Relaxed structures from a DFT study of the P vacancy at the P core of the 30° Shockley partial in InP (F-43m)

They can include metastable forms and reference structures, such as a clean host or a free molecule. Learned potentials proposed many of the starting structures, and made any amorphous part.

The defect in the dipole's cell (In288P287, charge -1), relaxed in r2SCAN:
575
Lattice="22.3452 -20.4671 0.9988 21.172 20.4671 -0.9253 0 0 16.707" pbc="T T T"
P 13.009 9.785 -0.417
In 15.435 10.627 -0.28
In 29.917 10.689 -0.317
P 17.89 6.384 -0.241
P 25.147 6.381 -0.194
In 20.309 7.226 -0.196
In 27.553 7.238 -0.248
P 20.288 9.782 -0.206
P 27.525 9.797 -0.24
In 22.703 10.634 -0.195
P 15.471 13.19 -0.249
In 17.895 14.041 -0.165
In 25.124 14.049 -0.176
P 22.714 13.19 -0.148
P 17.973 16.599 -0.067
P 25.165 16.601 -0.087
In 15.824 0.428 0.011
In 20.401 17.466 -0.04
In 27.995 -2.981 0.224
In 13.495 -3.004 0.28
P 32.977 -3.741 0.365
In 32.95 -6.323 0.477
In 11.138 -6.349 0.593
P 8.745 -7.233 0.658
P 11.109 -3.801 0.709
In 6.391 -2.988 0.768
In 35.419 -2.926 0.852
P 6.629 -0.449 0.962
P 42.977 -0.443 1.115
In 4.249 0.426 1.06
In 40.582 0.424 1.179
P 35.625 -0.393 1.288
P 4.448 2.98 1.262
In 6.919 3.737 1.357
P 6.944 6.321 1.437
In 35.927 3.896 1.527
P 11.767 2.804 1.644
P 35.966 6.449 1.569
In 9.365 7.185 1.594
In 11.736 0.195 1.714
P 33.522 3.132 1.695
P 14.204 6.303 1.737
In 31.145 7.302 1.713
P 31.129 9.848 1.748
In 11.795 10.664 1.652
In 14.213 3.714 1.802
P 28.762 6.392 1.833
In 16.629 7.183 1.835
P 16.639 9.752 1.816
P 19.171 2.971 1.932
In 28.825 3.831 1.889
P 21.522 6.374 1.897
In 23.935 7.227 1.894
P 23.91 9.784 1.89
In 19.06 10.614 1.88
In 26.318 10.646 1.854
P 19.09 13.176 1.925
P 26.322 13.203 1.902
In 21.507 14.036 1.947
P 31.266 -0.452 1.975
P 26.426 2.97 1.952
In 21.585 3.818 1.956
P 21.574 16.595 2.045
In 23.992 17.459 2.024
P 24.17 -0.445 2.093
In 19.323 0.421 2.11
In 26.571 0.414 2.061
P 21.925 -3.841 2.245
P 16.924 -0.433 2.151
P 19.539 -17.483 2.307
In 21.95 -16.626 2.259
P 22.012 -14.066 2.341
In 24.431 -13.221 2.344
In 21.993 -6.396 2.329
P 29.233 -3.842 2.346
In 17.077 -2.986 2.278
In 24.338 -2.997 2.256
In 33.511 0.664 2.335
In 17.2 -13.19 2.406
P 24.449 -10.659 2.369
P 17.201 -10.636 2.433
In 19.61 -9.793 2.376
In 26.873 -9.822 2.412
P 26.859 -7.259 2.375
P 19.581 -7.238 2.351
In 29.28 -6.401 2.45
P 14.682 -3.83 2.391
In 31.653 -2.951 2.389
P 31.73 -10.7 2.548
In 14.745 -6.38 2.452
In 12.365 -9.778 2.58
P 12.345 -7.227 2.639
P 34.165 -7.224 2.593
In 9.839 -2.61 2.723
In 7.552 -6.385 2.755
In 36.599 -6.402 2.826
P 7.564 -3.835 2.844
P 36.662 -3.841 2.923
In 39.111 -3.009 3.026
In 8.157 0.081 3.021
P 3.01 -0.45 3.109
P 39.377 -0.458 3.247
In 0.62 0.428 3.165
In 36.985 0.378 3.359
P 8.174 2.738 3.407
P 37.1 2.964 3.579
In 10.562 3.676 3.713
P 10.584 6.27 3.697
In 34.769 7.286 3.675
In 32.379 3.992 3.811
P 32.342 6.521 3.804
In 12.993 7.184 3.807
P 13.003 9.765 3.756
P 15.479 2.936 3.93
P 17.867 6.35 3.934
In 27.552 7.237 3.923
P 27.521 9.792 3.932
In 15.426 10.624 3.893
In 29.92 10.664 3.851
P 15.455 13.19 3.926
P 22.808 2.965 4.05
P 30.035 2.97 3.964
In 17.911 3.788 3.998
In 25.211 3.819 4.032
P 25.148 6.376 3.979
In 20.288 7.205 3.977
P 20.276 9.764 3.969
In 22.692 10.621 3.981
P 22.706 13.179 4.028
In 17.881 14.037 4.014
In 25.116 14.038 4.002
P 13.021 -0.449 4.12
In 15.501 0.379 4.133
In 30.121 0.389 4.102
P 17.947 16.596 4.121
P 25.159 16.593 4.103
In 20.371 17.462 4.14
P 27.731 -0.454 4.187
P 20.569 -0.443 4.178
In 22.964 0.413 4.171
P 23.146 -17.48 4.345
In 25.573 -16.629 4.345
In 20.708 -2.995 4.326
In 18.322 -16.629 4.404
P 25.639 -14.068 4.434
In 20.799 -13.213 4.433
P 23.208 -7.248 4.426
In 18.373 -6.394 4.442
P 25.563 -3.853 4.363
P 18.307 -3.842 4.359
In 27.982 -2.997 4.408
P 18.389 -14.065 4.481
In 28.072 -13.239 4.496
P 20.813 -10.652 4.463
P 28.097 -10.669 4.511
In 15.996 -9.793 4.531
In 23.229 -9.807 4.452
P 15.971 -7.243 4.516
In 25.629 -6.41 4.451
P 32.992 -3.731 4.538
In 13.418 -2.96 4.452
P 13.592 -10.636 4.633
In 30.522 -9.808 4.615
P 30.534 -7.231 4.557
In 11.092 -6.327 4.698
In 32.954 -6.317 4.651
P 11.011 -3.749 4.734
P 8.724 -7.256 4.829
In 6.392 -3.014 4.97
In 35.459 -2.969 5.023
P 6.672 -0.466 5.09
In 33.595 0.656 5.134
In 4.265 0.422 5.173
P 42.901 -0.444 5.298
In 40.508 0.425 5.379
P 4.452 2.974 5.424
P 35.842 -0.469 5.491
In 6.919 3.741 5.453
P 6.944 6.324 5.572
In 35.952 3.903 5.685
P 35.973 6.453 5.751
In 9.367 7.178 5.756
In 11.794 10.66 5.823
P 11.828 2.865 5.885
P 33.564 3.108 5.868
P 14.223 6.345 5.924
In 31.138 7.301 5.912
P 31.125 9.843 5.93
In 14.251 3.776 6.002
In 28.812 3.831 6.031
P 28.755 6.39 6.006
In 16.647 7.203 6.012
P 16.645 9.767 5.989
In 26.305 10.614 6.031
P 19.169 2.965 6.097
P 26.415 2.967 6.124
In 21.584 3.808 6.127
P 21.516 6.365 6.069
In 23.929 7.212 6.066
P 23.896 9.767 6.066
In 19.066 10.618 6.055
P 19.091 13.178 6.097
P 26.292 13.165 6.083
In 21.505 14.038 6.121
P 16.9 -0.441 6.186
P 31.468 -0.382 6.178
In 19.306 0.411 6.217
P 21.562 16.597 6.216
In 23.97 17.473 6.196
P 24.145 -0.451 6.281
In 26.535 0.412 6.261
In 21.931 -16.621 6.435
P 21.921 -3.844 6.429
In 17.075 -2.986 6.426
In 24.333 -3.002 6.436
In 12.058 0.343 6.413
P 19.518 -17.481 6.484
P 22.003 -14.061 6.517
In 24.421 -13.21 6.516
P 24.448 -10.65 6.544
P 19.58 -7.239 6.535
In 21.991 -6.398 6.51
P 14.686 -3.854 6.498
P 29.258 -3.819 6.519
In 17.206 -13.187 6.582
P 17.2 -10.634 6.616
In 19.609 -9.794 6.556
In 26.873 -9.81 6.587
P 26.867 -7.247 6.551
In 14.745 -6.405 6.598
In 29.291 -6.383 6.624
In 31.681 -2.907 6.564
P 31.73 -10.707 6.717
In 12.369 -9.809 6.721
P 12.346 -7.262 6.721
P 34.161 -7.228 6.767
In 7.521 -6.457 6.94
In 36.595 -6.407 7.014
P 7.518 -3.92 7.044
In 9.922 -3.12 6.967
P 36.648 -3.847 7.13
In 39.088 -2.993 7.216
P 2.992 -0.433 7.233
In 0.604 0.432 7.303
In 7.653 0.411 7.282
P 39.317 -0.439 7.47
In 36.924 0.46 7.613
P 8.091 2.936 7.6
P 9.917 -0.642 7.741
P 37.097 3.018 7.772
In 10.562 3.724 7.908
P 10.575 6.31 7.881
In 34.759 7.291 7.856
P 13.005 9.784 7.934
In 32.364 3.907 7.96
P 32.351 6.461 7.974
In 12.993 7.209 7.989
In 29.907 10.641 8.033
P 15.55 2.968 8.107
P 29.998 3.001 8.131
P 17.892 6.382 8.111
In 27.546 7.216 8.104
P 20.283 9.778 8.146
P 27.512 9.771 8.111
In 15.434 10.627 8.071
P 15.467 13.19 8.104
In 30.176 0.453 8.209
P 22.804 2.962 8.227
In 17.96 3.829 8.175
In 25.212 3.813 8.211
P 25.139 6.368 8.157
In 20.311 7.222 8.154
In 22.697 10.625 8.158
P 22.698 13.181 8.206
In 17.891 14.041 8.189
In 25.105 14.033 8.179
P 20.515 -0.437 8.341
P 27.781 -0.437 8.335
In 15.838 0.428 8.32
In 22.923 0.406 8.348
P 17.962 16.599 8.289
P 25.127 16.587 8.271
In 20.386 17.468 8.321
P 13.498 -0.492 8.364
P 23.141 -17.477 8.511
In 25.568 -16.62 8.506
P 18.284 -3.833 8.529
P 25.574 -3.843 8.539
In 20.69 -2.988 8.5
In 18.331 -16.616 8.59
P 25.636 -14.062 8.6
In 20.801 -13.207 8.614
P 20.816 -10.647 8.642
In 23.232 -9.803 8.631
P 23.214 -7.244 8.604
In 18.356 -6.389 8.618
In 25.633 -6.401 8.627
In 13.541 -3.04 8.621
In 27.994 -2.983 8.577
P 18.391 -14.055 8.662
In 28.073 -13.248 8.651
P 28.097 -10.675 8.678
In 15.981 -9.791 8.71
P 15.949 -7.236 8.693
P 30.531 -7.233 8.731
P 32.978 -3.741 8.717
P 13.568 -10.619 8.82
In 30.52 -9.81 8.784
In 32.951 -6.323 8.827
In 11.176 -6.563 8.873
P 11.226 -4.052 8.9
P 8.737 -7.288 9.005
In 6.348 -3.015 9.133
In 35.42 -2.924 9.206
P 6.389 -0.454 9.293
In 4.061 0.464 9.384
P 42.96 -0.441 9.482
In 40.568 0.425 9.537
P 35.63 -0.391 9.645
P 4.411 3.001 9.609
In 6.867 3.826 9.667
P 6.925 6.385 9.77
In 35.926 3.902 9.887
P 35.962 6.457 9.936
In 9.363 7.207 9.942
P 9.98 -0.629 9.984
P 11.901 2.934 10.03
In 11.797 10.675 10.003
P 33.522 3.134 10.052
P 14.249 6.387 10.095
In 31.144 7.292 10.07
P 31.13 9.836 10.106
In 14.311 3.829 10.165
In 28.823 3.826 10.243
P 21.527 6.377 10.249
P 28.76 6.387 10.189
In 16.672 7.23 10.191
In 23.939 7.224 10.247
P 16.658 9.789 10.17
P 23.908 9.78 10.243
In 19.078 10.634 10.235
In 26.316 10.631 10.206
P 26.313 13.186 10.25
P 31.268 -0.449 10.33
P 19.187 2.976 10.282
P 26.422 2.967 10.305
In 21.597 3.821 10.307
P 19.097 13.193 10.28
In 21.513 14.047 10.305
P 24.162 -0.445 10.44
In 12.263 0.418 10.38
In 19.349 0.424 10.443
In 26.565 0.412 10.413
P 21.573 16.604 10.403
In 23.987 17.472 10.387
P 16.956 -0.43 10.467
In 21.939 -16.62 10.612
P 21.918 -3.839 10.598
In 17.101 -2.983 10.628
In 24.334 -2.997 10.609
P 19.53 -17.481 10.661
P 22.008 -14.061 10.694
In 24.427 -13.214 10.696
P 24.447 -10.654 10.721
In 19.606 -9.792 10.732
P 26.859 -7.255 10.726
P 19.576 -7.236 10.707
In 21.99 -6.395 10.684
P 14.712 -3.851 10.735
P 29.232 -3.84 10.699
In 31.653 -2.949 10.742
In 33.514 0.665 10.691
In 17.199 -13.188 10.763
P 17.196 -10.633 10.79
In 26.872 -9.817 10.758
In 14.75 -6.404 10.798
In 29.28 -6.399 10.8
P 31.729 -10.683 10.896
In 12.373 -9.807 10.947
P 34.166 -7.216 10.945
In 9.975 -3.081 10.879
P 12.354 -7.26 11.001
In 7.542 -6.426 11.1
In 36.601 -6.396 11.18
P 7.571 -3.879 11.167
In 7.84 0.427 11.201
P 36.662 -3.836 11.278
In 39.11 -3.004 11.385
P 2.982 -0.437 11.497
In 0.595 0.433 11.541
P 39.381 -0.456 11.615
In 36.988 0.379 11.719
P 8.149 2.937 11.735
P 37.101 2.966 11.936
P 10.589 6.326 12.049
In 34.765 7.304 12.046
In 10.611 3.743 12.064
P 13.011 9.795 12.112
In 32.379 3.995 12.168
P 32.342 6.525 12.165
In 13.006 7.221 12.166
In 15.437 10.643 12.249
In 29.927 10.676 12.205
P 15.544 2.982 12.288
P 30.034 2.972 12.32
P 17.897 6.383 12.29
P 25.153 6.382 12.334
In 20.315 7.228 12.333
In 27.557 7.244 12.279
P 20.295 9.786 12.323
P 27.528 9.8 12.287
In 22.71 10.639 12.336
P 15.462 13.206 12.282
P 22.812 2.97 12.407
In 17.964 3.825 12.357
In 25.215 3.824 12.387
P 22.728 13.198 12.38
In 17.889 14.047 12.371
In 25.14 14.06 12.355
P 25.213 16.62 12.44
P 27.727 -0.452 12.54
P 20.572 -0.437 12.532
In 15.706 0.435 12.525
In 22.967 0.416 12.524
In 30.119 0.391 12.456
P 17.955 16.605 12.479
In 20.38 17.469 12.502
P 13.3 -0.444 12.556
P 23.133 -17.474 12.698
In 25.555 -16.615 12.703
P 25.561 -3.853 12.717
P 18.307 -3.837 12.721
In 20.71 -2.989 12.684
In 18.323 -16.627 12.762
P 18.391 -14.062 12.837
P 25.633 -14.057 12.789
In 20.802 -13.211 12.791
P 20.814 -10.65 12.818
In 23.231 -9.806 12.809
P 23.207 -7.247 12.78
In 18.368 -6.391 12.8
In 25.63 -6.411 12.806
In 13.479 -2.993 12.803
In 27.98 -2.996 12.761
In 28.059 -13.211 12.85
P 28.095 -10.648 12.862
In 15.993 -9.79 12.892
P 15.964 -7.24 12.88
P 30.535 -7.221 12.91
P 32.992 -3.727 12.893
P 13.583 -10.614 13.026
In 30.523 -9.796 12.967
In 32.956 -6.312 13.006
In 11.119 -6.322 13.066
P 11.063 -3.74 13.092
P 8.742 -7.242 13.179
In 6.46 -2.98 13.3
In 35.459 -2.967 13.378
P 6.768 -0.427 13.4
In 4.33 0.422 13.525
In 33.594 0.658 13.49
P 42.918 -0.44 13.688
In 40.521 0.427 13.749
P 35.84 -0.467 13.848
P 4.452 2.982 13.768
In 6.889 3.815 13.816
P 6.938 6.379 13.93
In 35.952 3.905 14.041
P 35.976 6.456 14.11
In 9.369 7.209 14.113
P 11.873 2.936 14.21
P 33.565 3.109 14.224
In 11.798 10.673 14.182
In 14.288 3.818 14.345
P 14.245 6.381 14.275
In 31.141 7.321 14.27
P 16.659 9.789 14.344
P 31.126 9.866 14.291
In 28.814 3.84 14.387
P 21.53 6.379 14.428
P 28.76 6.402 14.363
In 16.667 7.229 14.364
In 23.942 7.229 14.422
P 23.915 9.787 14.421
In 19.08 10.634 14.409
In 26.323 10.644 14.385
P 26.327 13.2 14.433
P 31.466 -0.38 14.532
P 19.186 2.977 14.465
P 26.418 2.973 14.48
In 21.598 3.822 14.488
P 19.107 13.193 14.452
In 21.524 14.051 14.475
In 24.016 17.483 14.54
P 16.958 -0.432 14.604
P 24.144 -0.447 14.639
In 12.12 0.408 14.649
In 19.352 0.423 14.599
In 26.535 0.417 14.616
P 21.598 16.609 14.566
P 19.523 -17.479 14.84
In 21.937 -16.622 14.799
P 21.921 -3.84 14.786
In 17.08 -2.983 14.796
In 24.334 -2.998 14.791
P 22.009 -14.062 14.875
In 17.208 -13.183 14.938
In 24.427 -13.211 14.882
P 24.452 -10.651 14.901
In 19.611 -9.792 14.912
P 19.579 -7.236 14.891
P 26.869 -7.248 14.908
In 21.991 -6.395 14.865
P 14.687 -3.849 14.887
P 29.258 -3.818 14.873
In 31.681 -2.906 14.918
P 17.201 -10.63 14.974
In 26.878 -9.813 14.952
In 14.743 -6.395 14.967
In 29.291 -6.382 14.98
P 31.732 -10.682 15.072
In 12.354 -9.737 15.109
P 34.165 -7.217 15.124
P 12.319 -7.174 15.151
In 7.556 -6.395 15.287
In 9.978 -2.923 15.325
In 36.599 -6.401 15.371
P 7.595 -3.852 15.38
P 36.651 -3.843 15.485
In 39.092 -2.992 15.572
P 3.094 -0.428 15.614
In 7.86 0.43 15.603
In 0.681 0.426 15.674
P 39.317 -0.44 15.829
P 8.092 2.976 15.921
P 10.165 -0.467 15.986
In 36.925 0.458 15.967
P 37.102 3.015 16.124
In 10.549 3.74 16.229
P 10.578 6.324 16.225
In 34.757 7.303 16.207
In 32.365 3.913 16.313
P 32.352 6.468 16.326
In 12.994 7.208 16.343
P 15.539 2.965 16.461
P 29.999 3.005 16.484
In 17.949 3.83 16.534
In 30.176 0.456 16.562
P 22.81 2.968 16.587
In 25.216 3.823 16.567
P 13.487 -0.473 16.687
P 20.526 -0.433 16.725
P 27.782 -0.435 16.688
In 22.932 0.412 16.715
P 23.162 -17.48 16.868
In 18.336 -16.618 16.946
In 25.592 -16.636 16.873
P 18.286 -3.831 16.896
P 25.576 -3.843 16.893
In 20.693 -2.986 16.861
P 18.396 -14.057 17.015
P 25.647 -14.074 16.962
In 28.084 -13.261 17.04
In 20.805 -13.208 16.97
P 28.101 -10.685 17.046
P 20.82 -10.649 16.994
In 23.235 -9.803 16.987
P 23.216 -7.245 16.957
In 18.357 -6.387 16.975
In 25.636 -6.402 16.982
In 15.983 -9.782 17.067
In 30.521 -9.81 17.147
P 15.949 -7.229 17.058
P 30.531 -7.234 17.089
P 13.569 -10.605 17.174
